Calculated properties

- Ba2SrZr3O9 in P6_3/mmc: DFT-HSE06 (remark: doubtful: the cell and its end members may not have kept one structure) BaZrO3–SrZrO3 mixing energy (P63/mmc endmembers as reference) 7.898 meV per atom
- BaSr5Zr6O18 in P-6m2: DFT-HSE06 (remark: doubtful: the cell and its end members may not have kept one structure) BaZrO3–SrZrO3 mixing energy (P63/mmc endmembers as reference) 0.071 meV per atom